an isolated pair of neutral Co and Bi atoms, lowest electronic state found, relative to the separate atoms by scalar-relativistic ωB97M-V (remark: not checked against measurements; lacks spin-orbit coupling, which matters here) → pair interaction energy at an interatomic distance of 1.6 Å 13.74 eV, pair interaction energy at an interatomic distance of 1.8 Å 4.640 eV, pair interaction energy at an interatomic distance of 2 Å 0.832 eV, pair interaction energy at an interatomic distance of 2.2 Å -0.660 eV
isolated Cs⁰–Os⁰ atom pair, pair energy minus the sum of the isolated-atom energies, lowest state found by scalar-relativistic MP2 (remark: not checked against measurements) → pair interaction energy at an interatomic distance of 1.1 Å 213.1 eV
isolated Rb⁰–Pd⁰ atom pair, pair energy minus the sum of the isolated-atom energies, lowest state found by scalar-relativistic MP2 (remark: not checked against measurements) → pair interaction energy at an interatomic distance of 1.6 Å 10.82 eV, pair interaction energy at an interatomic distance of 1.8 Å 3.203 eV, pair interaction energy at an interatomic distance of 2 Å 0.325 eV, pair interaction energy at an interatomic distance of 2.2 Å -0.627 eV, pair interaction energy at an interatomic distance of 2.4 Å -0.937 eV
isolated Mg⁰–K⁰ atom pair, pair energy minus the sum of the isolated-atom energies, lowest state found by scalar-relativistic MP2 (remark: not checked against measurements) → pair interaction energy at an interatomic distance of 0.4 Å 1096.3 eV, pair interaction energy at an interatomic distance of 0.45 Å 802.0 eV, pair interaction energy at an interatomic distance of 0.5 Å 591.0 eV, pair interaction energy at an interatomic distance of 0.6 Å 341.3 eV, pair interaction energy at an interatomic distance of 0.7 Å 213.7 eV, pair interaction energy at an interatomic distance of 0.8 Å 143.8 eV
an isolated pair of neutral O and Re atoms, lowest electronic state found, relative to the separate atoms by scalar-relativistic CCSD(T) (remark: not checked against measurements; lacks spin-orbit coupling, which matters here) → pair interaction energy at an interatomic distance of 1.4 Å -2.220 eV, pair interaction energy at an interatomic distance of 1.5 Å -4.269 eV
isolated Ru⁰–Tl⁰ atom pair, pair energy minus the sum of the isolated-atom energies, lowest state found by scalar-relativistic ωB97M-V (remark: not checked against measurements) → pair interaction energy at an interatomic distance of 0.4 Å 8027.9 eV, pair interaction energy at an interatomic distance of 0.45 Å 5597.5 eV, pair interaction energy at an interatomic distance of 0.5 Å 4014.4 eV, pair interaction energy at an interatomic distance of 0.6 Å 2217.4 eV, pair interaction energy at an interatomic distance of 0.7 Å 1284.0 eV, pair interaction energy at an interatomic distance of 0.8 Å 756.4 eV
isolated Co⁰–Ni⁰ atom pair, pair energy minus the sum of the isolated-atom energies, lowest state found by scalar-relativistic CCSD(T) (remark: not checked against measurements; less sure, as one determinant describes the pair poorly) → pair interaction energy at an interatomic distance of 1 Å 71.32 eV, pair interaction energy at an interatomic distance of 1.3 Å 14.66 eV, pair interaction energy at an interatomic distance of 1.4 Å 8.172 eV, pair interaction energy at an interatomic distance of 1.6 Å 2.153 eV
an isolated pair of neutral He and Y atoms, lowest electronic state found, relative to the separate atoms by scalar-relativistic PBE0 (remark: not checked against measurements) → pair interaction energy at an interatomic distance of 2.2 Å 0.374 eV, pair interaction energy at an interatomic distance of 2.4 Å 0.271 eV, pair interaction energy at an interatomic distance of 2.6 Å 0.199 eV, pair interaction energy at an interatomic distance of 2.8 Å 0.144 eV, pair interaction energy at an interatomic distance of 3 Å 0.100 eV, pair interaction energy at an interatomic distance of 3.25 Å 0.059 eV
isolated Zn⁰–Nb⁰ atom pair, pair energy minus the sum of the isolated-atom energies, lowest state found by scalar-relativistic Hartree-Fock (remark: not checked against measurements) → pair interaction energy at an interatomic distance of 0.3 Å 7899.7 eV, pair interaction energy at an interatomic distance of 0.35 Å 5319.9 eV, pair interaction energy at an interatomic distance of 0.4 Å 3693.8 eV, pair interaction energy at an interatomic distance of 0.45 Å 2631.1 eV, pair interaction energy at an interatomic distance of 0.5 Å 1934.8 eV, pair interaction energy at an interatomic distance of 0.6 Å 1053.8 eV
isolated H⁰–W⁰ atom pair, pair energy minus the sum of the isolated-atom energies, lowest state found by scalar-relativistic LDA (remark: not checked against measurements; lacks spin-orbit coupling, which matters here) → pair interaction energy at an interatomic distance of 1 Å 7.292 eV, pair interaction energy at an interatomic distance of 1.1 Å 3.070 eV, pair interaction energy at an interatomic distance of 1.2 Å 0.355 eV, pair interaction energy at an interatomic distance of 1.3 Å -1.365 eV, pair interaction energy at an interatomic distance of 1.4 Å -2.414 eV
isolated Nb⁰–Sb⁰ atom pair, pair energy minus the sum of the isolated-atom energies, lowest state found by scalar-relativistic PBE0 (remark: not checked against measurements) → pair interaction energy at an interatomic distance of 0.8 Å 602.3 eV, pair interaction energy at an interatomic distance of 0.9 Å 374.7 eV, pair interaction energy at an interatomic distance of 1 Å 243.5 eV, pair interaction energy at an interatomic distance of 1.1 Å 162.5 eV, pair interaction energy at an interatomic distance of 1.2 Å 109.6 eV, pair interaction energy at an interatomic distance of 1.3 Å 74.08 eV
an isolated pair of neutral Ar and Rb atoms, lowest electronic state found, relative to the separate atoms by scalar-relativistic ωB97M-V (remark: not checked against measurements) → pair interaction energy at an interatomic distance of 1.8 Å 10.87 eV, pair interaction energy at an interatomic distance of 2 Å 5.676 eV, pair interaction energy at an interatomic distance of 2.2 Å 2.902 eV, pair interaction energy at an interatomic distance of 2.4 Å 1.460 eV, pair interaction energy at an interatomic distance of 2.6 Å 0.729 eV, pair interaction energy at an interatomic distance of 2.8 Å 0.368 eV
isolated C⁰–Cl⁰ atom pair, pair energy minus the sum of the isolated-atom energies, lowest state found by scalar-relativistic ωB97M-V (remark: not checked against measurements) → pair interaction energy at an interatomic distance of 0.35 Å 734.3 eV, pair interaction energy at an interatomic distance of 0.4 Å 523.6 eV, pair interaction energy at an interatomic distance of 0.45 Å 385.3 eV, pair interaction energy at an interatomic distance of 0.5 Å 292.2 eV, pair interaction energy at an interatomic distance of 0.6 Å 180.9 eV, pair interaction energy at an interatomic distance of 0.7 Å 114.8 eV
isolated C⁰–Fe⁰ atom pair, pair energy minus the sum of the isolated-atom energies, lowest state found by scalar-relativistic CCSD(T) (remark: not checked against measurements) → pair interaction energy at an interatomic distance of 1.4 Å -2.696 eV
isolated Ca⁰–Ga⁰ atom pair, pair energy minus the sum of the isolated-atom energies, lowest state found by scalar-relativistic r²SCAN (remark: not checked against measurements) → pair interaction energy at an interatomic distance of 0.5 Å 1147.2 eV, pair interaction energy at an interatomic distance of 0.6 Å 612.5 eV, pair interaction energy at an interatomic distance of 0.7 Å 356.7 eV, pair interaction energy at an interatomic distance of 0.8 Å 223.5 eV, pair interaction energy at an interatomic distance of 0.9 Å 146.2 eV, pair interaction energy at an interatomic distance of 1 Å 97.31 eV
isolated Zr⁰–Pt⁰ atom pair, pair energy minus the sum of the isolated-atom energies, lowest state found by scalar-relativistic CCSD(T) (remark: not checked against measurements; lacks spin-orbit coupling, which matters here) → pair interaction energy at an interatomic distance of 1.8 Å -0.614 eV, pair interaction energy at an interatomic distance of 2 Å -4.133 eV